Simulation summary

| formula | space group | system | method | remark | result |
|---|---|---|---|---|---|
| RhSi | No. 62 | diffusion of interstitial In, lattice parameters b < a < c | DFT-r2SCAN | not checked against measurements | E_m along [010] 2.06 eV; 3D migration barrier 2.17 eV; formation energy of the highest transition state for In migration, referenced to bulk In 5.66 eV |
| V2N | No. 162 | diffusion of interstitial Re | PBEsol on r2SCAN geometries | not checked against measurements | migration energy in the (001) plane 1.65 eV; upper bound on the 3D migration barrier 2.27 eV; formation energy of the highest transition state for Re migration, referenced to bulk Re 7.85 eV |
| Ti5Si3 | No. 193 | vacancy-assisted Cr migration, Ti-site substitutional–vacancy pair, vacancy also on the Ti site | PBEsol on r2SCAN geometries | not checked against measurements; activation energies built on it missed their lab check | E_m along [001] 3.08 eV; upper bound on the 3D migration barrier 4.05 eV; E_saddle,max (solute hops) − E_min (solute–vacancy pair) 3.66 eV |
| NbC | Fm-3m | V migration by the vacancy mechanism, on Nb's site, paired with a vacancy of Nb | DFT-r2SCAN | not checked against measurements; activation energies built on it missed their lab check | 3D migration barrier 4.48 eV; E_saddle,max (solute hops) − E_min (solute–vacancy pair) 3.60 eV |
| Al3Ru2 | No. 139 | vacancy-assisted Pd migration, begun from Pd on an Al site and an Al vacancy, lowest pair configuration with Pd relocated to an Ru site | DFT-r2SCAN | not checked against measurements; an upper bound; activation energies built on it missed their lab check | migration energy in the (001) plane 1.44 eV; upper bound on the 3D migration barrier 3.05 eV; E_saddle,max (solute hops) − E_min (solute–vacancy pair) 0.51 eV |
| ZrB2 | No. 191 | vacancy-assisted Be migration, Zr-site substitutional–vacancy pair, vacancy also on the Zr site | optB86b-vdW on r2SCAN geometries | not checked against measurements; an upper bound; activation energies built on it missed their lab check | migration energy in the (001) plane 4.42 eV; E_saddle,max (solute hops) − E_min (solute–vacancy pair) 0.54 eV |
| HfSiO4 | No. 141 | diffusion of interstitial Mn, path: the lowest for long-range travel along one line, charge +3 | DFT-PBEsol | not checked against measurements | migration energy barrier 0.63 eV; migration volume (positive if pressure raises the barrier) 0.6 Å3 |
| RhAl | Pm-3m | Ta migration by the vacancy mechanism, on Al's site, paired with a vacancy of Al | DFT-r2SCAN | not checked against measurements; activation energies built on it missed their lab check | 3D migration barrier 3.48 eV; E_saddle,max (solute hops) − E_min (solute–vacancy pair) 3.48 eV |
| W2C | No. 162 | vacancy-assisted Pd migration, W-site substitutional–vacancy pair, vacancy also on the W site | DFT-r2SCAN | not checked against measurements; activation energies built on it missed their lab check | E_m along [001] 3.03 eV; upper bound on the 3D migration barrier 3.20 eV; E_saddle,max (solute hops) − E_min (solute–vacancy pair) 1.32 eV |
| Ta5N6 | No. 193 | diffusion of interstitial Ru | optB86b-vdW on r2SCAN geometries | not checked against measurements; a lower path may be missing; may be a little too low, as the path may rely on the cell's periodic images | migration energy in the (001) plane 3.30 eV; upper bound on the 3D migration barrier 4.91 eV; formation energy of the highest transition state for Ru migration, referenced to bulk Ru 7.37 eV |
| bixbyite Sc2O3 | - | diffusion of interstitial Be, path: the lowest for long-range travel, charge +2 | DFT-HSE06 | not checked against measurements | migration energy barrier 1.77 eV; migration volume (positive if pressure raises the barrier) -5.2 Å3; minimum ∂E_m/∂ε_biax over orientations, (001) plane, tensile strain positive -6 meV/%; maximum ∂E_m/∂ε_biax over orientations, (001) plane, tensile strain positive 115 meV/%; minimum strain derivative of the migration barrier over orientations, uniaxial stress along [110] (tensile strain positive) -14 meV/%; upper limit over orientations of the slope of hopping barrier versus tensile strain, uniaxial loading along [110] 101 meV/% |
| Nb4N3 | No. 139 | diffusion of interstitial vanadium | optB86b-vdW on r2SCAN geometries | not checked against measurements | 3D migration barrier 2.67 eV; formation energy of the highest transition state for V migration, referenced to bulk V 7.61 eV |
| zinc-blende InP | No. 216 | diffusion of interstitial Pt, path: the lowest for long-range travel, charge 0 | DFT-HSE06 | - | migration energy barrier 0.90 eV |
| Hf | No. 194 | diffusion of interstitial Li | RPBE on r2SCAN geometries | not checked against measurements; activation energies built on it missed their lab check | E_m along [001] 0.17 eV; 3D migration barrier 0.63 eV |
| W5Si3 | No. 140 | W_i | DFT-PBEsol | the same calculation in r2SCAN missed its lab check on diffusion in compounds; its lowest form is W on Si's site plus Si interstitial; a lower path may exist; the path runs obliquely to this direction | in-plane migration energy E_m (⊥ c) 1.93 eV; activation energy for diffusion in the basal plane (formation + migration), stoichiometric crystal at 300 °C 7.06 eV; E_m (⊥ c) from the lowest metastable minimum on the path 1.77 eV; energy of the saddle point for in-plane (basal) diffusion above the unreconstructed defect configuration 1.15 eV |
| NbB2 | No. 191 | diffusion of interstitial vanadium | RPBE on r2SCAN geometries | not checked against measurements | migration energy in the (001) plane 1.40 eV; 3D migration barrier 1.93 eV; formation energy of the highest transition state for V migration, referenced to bulk V 9.17 eV; energy of the true interstitial relative to the lowest-energy configuration, in which it occupies a host site 1.01 eV; migration barrier for purely interstitial diffusion, without occupying a host lattice site 0.40 eV |
| Ag | No. 225 | vacancy-assisted Fe migration, Ag-site substitutional–vacancy pair, vacancy also on the Ag site | PBEsol on r2SCAN geometries | not checked against measurements | 3D migration barrier 0.86 eV; E_saddle,max (solute hops) − E_min (solute–vacancy pair) 0.86 eV; solute–vacancy binding energy (positive = attractive) -0.02 eV |
| Ru | No. 194 | vacancy-assisted Ca migration, Ru-site substitutional–vacancy pair, vacancy also on the Ru site | optB86b-vdW on r2SCAN geometries | not checked against measurements | 3D migration barrier 2.27 eV; solute–vacancy binding energy (positive = attractive) 0.84 eV |
| Os | P63/mmc | Cr migration by the vacancy mechanism, on Os's site, paired with a vacancy of Os | DFT-r2SCAN | not checked against measurements | migration energy in the (001) plane 3.01 eV; upper bound on the 3D migration barrier 3.04 eV; E_saddle,max (solute hops) − E_min (solute–vacancy pair) 1.70 eV; solute–vacancy binding energy (positive = attractive) -0.03 eV |
| ScAl | Pm-3m | K migration by the vacancy mechanism, on Sc's site, paired with a vacancy of Sc | DFT-r2SCAN | not checked against measurements; the whole cell distorts, so it may depend on the cell's size; an upper bound; activation energies built on it missed their lab check | 3D migration barrier 1.96 eV; E_saddle,max (solute hops) − E_min (solute–vacancy pair) 1.29 eV |
| Mo3Si | No. 223 | vacancy-assisted Mn migration, Mo-site substitutional–vacancy pair, vacancy also on the Mo site | DFT-r2SCAN | not checked against measurements; an upper bound; activation energies built on it missed their lab check | 3D migration barrier 2.75 eV; E_saddle,max (solute hops) − E_min (solute–vacancy pair) 2.01 eV |
| NiSi2 | No. 225 | vacancy-assisted Al migration, Si-site substitutional–vacancy pair, vacancy also on the Si site | PBEsol on r2SCAN geometries | not checked against measurements; an upper bound; activation energies built on it missed their lab check | 3D migration barrier 1.28 eV; E_saddle,max (solute hops) − E_min (solute–vacancy pair) 1.04 eV |
| Pd2Si | No. 189 | vacancy-assisted Mn migration, Pd-site substitutional–vacancy pair, vacancy also on the Pd site | optB86b-vdW on r2SCAN geometries | not checked against measurements; activation energies built on it missed their lab check | migration energy in the (001) plane 1.25 eV; upper bound on the 3D migration barrier 1.41 eV; E_saddle,max (solute hops) − E_min (solute–vacancy pair) 0.98 eV |
| diffusion of the pair of substitutional S and a vacancy on Al sites in bulk θ-CuAl2 | - | - | RPBE | the same calculation in r2SCAN missed its lab check | activation energy for migration 0.80 eV |
| diffusion of the pair of substitutional C and a vacancy on Si sites along the (011) twin boundary in C54 TiSi2 | - | with a the shortest axis and c the longest | DFT-PBEsol | not checked against measurements | activation energy for migration along [100] 1.24 eV; activation energy for migration along [01-1] 0.97 eV; excess migration barrier over bulk for the easiest direction -0.25 eV; migration barrier in the easiest direction minus the bulk's, plus the segregation energy -0.43 eV |
| MoC | No. 187 | diffusion of interstitial Ti | PBEsol on r2SCAN geometries | not checked against measurements | migration energy in the (001) plane 2.22 eV; 3D migration barrier 2.99 eV; formation energy of the highest transition state for Ti migration, referenced to bulk Ti 9.16 eV; energy of the true interstitial relative to the lowest-energy configuration, in which it occupies a host site 0.00 eV; migration barrier for purely interstitial diffusion, without occupying a host lattice site 2.22 eV |
| TaN | No. 187 | diffusion of interstitial Cd | DFT-r2SCAN | not checked against measurements; a lower, disordered structure isn't counted | migration energy in the (001) plane 2.27 eV; upper bound on the 3D migration barrier 3.78 eV; formation energy of the highest transition state for Cd migration, referenced to bulk Cd 17.91 eV |
| CoSi2 | No. 225 | vacancy-assisted Pd migration, begun from Pd on an Si site and an Si vacancy, lowest pair configuration with Pd relocated to an Co site | DFT-r2SCAN | not checked against measurements; a structure wasn't relaxed in its final electronic state; an upper bound; activation energies built on it missed their lab check | migration energy in the (010) plane 1.81 eV; upper bound on the 3D migration barrier 1.87 eV; E_saddle,max (solute hops) − E_min (solute–vacancy pair) 1.77 eV |
| diffusion of the interstitial H along the Σ3 (111)[1-10] symmetric tilt grain boundary in rock-salt TiN | - | - | RPBE | not checked against measurements | activation energy for migration along [1-10] 1.29 eV; activation energy for migration along [11-2] 1.29 eV; excess migration barrier over bulk for the easiest direction 0.92 eV; migration barrier in the easiest direction minus the bulk's, plus the segregation energy -0.34 eV |
| TiB2 | No. 191 | diffusion of interstitial Pt | PBEsol on r2SCAN geometries | not checked against measurements | migration energy in the (001) plane 2.37 eV; 3D migration barrier 3.20 eV; energy of the true interstitial relative to the lowest-energy configuration, in which it occupies a host site 1.90 eV; migration barrier for purely interstitial diffusion, without occupying a host lattice site 0.47 eV |
| RuSi | No. 221 | vacancy-assisted vanadium migration, Si-site substitutional–vacancy pair, vacancy also on the Si site | PBEsol on r2SCAN geometries | not checked against measurements; a moment differs between the k-meshes; activation energies built on it missed their lab check | 3D migration barrier 3.88 eV |
| diffusion of the pair of substitutional Cu and a vacancy on Al sites along the Σ5 (310)[001] symmetric tilt grain boundary in CsCl-type IrAl | - | - | RPBE | not checked against measurements | activation energy for migration along [001] 1.19 eV; activation energy for migration along [1-30] 4.07 eV; excess migration barrier over bulk for the easiest direction -1.11 eV; migration barrier in the easiest direction minus the bulk's, plus the segregation energy -0.62 eV |